Calculations on AgCr<sub>3</sub>O<sub>8</sub> (space group C2/m) (T = 600 K) with r²SCAN+U yield a frequency at which the normalised accumulated lattice thermal conductivity for 100 nm crystallites reaches 50% of 86 cm⁻¹ and a frequency at which the normalised accumulated lattice thermal conductivity for 100 nm crystallites reaches 90% of 345 cm⁻¹.

With HSE06 + spin-orbit coupling, we obtain for conduction electrons in TiRhAs (space group Pnma) a highest power factor normalised by the relaxation time at 300 K of 5.5 ×10¹⁰ W/(m K² s), a highest power factor normalised by the relaxation time at 600 K of 9.4 ×10¹⁰ W/(m K² s) and a highest power factor normalised by the relaxation time at 900 K of 9.7 ×10¹⁰ W/(m K² s).

Calculations on conduction electrons in Na<sub>2</sub>W<sub>4</sub>O<sub>13</sub> (space group C2/m) with r²SCAN + spin-orbit coupling yield a thermoelectric power (TEP) at 600 K with doping of 1e+18 per cubic centimetre of -621 μV/K, a thermoelectric power (TEP) at 600 K with doping of 1e+19 per cubic centimetre of -423 μV/K, a thermoelectric power (TEP) at 600 K with doping of 1e+20 per cubic centimetre of -226 μV/K and a thermoelectric power (TEP) at 600 K with doping of 1e+21 per cubic centimetre of -49 μV/K.

Calculations on holes in Al2SiO4F2 (space group Pnma) with HSE06 + spin-orbit coupling yield a thermoelectric power (TEP) at 600 K with doping of 1e+18 per cubic centimetre of 724 μV/K, a thermoelectric power (TEP) at 600 K with doping of 1e+19 per cubic centimetre of 526 μV/K, a thermoelectric power (TEP) at 600 K with doping of 1e+20 per cubic centimetre of 329 μV/K and a thermoelectric power (TEP) at 600 K with doping of 1e+21 per cubic centimetre of 144 μV/K.